Computed values

| formula | space group | system | method | ΔE_sub [eV] |
|---|---|---|---|---|
| 1T-TiSe2 | P-3m1 | Al substituting for Ti, 1 in 9 | rVV10 | 1.71 |